Computed values

Calculations on monoclinic Mg2Gd3Na3S8 in C2 with GGA-PBE yield a formation energy of -1.7 eV per atom.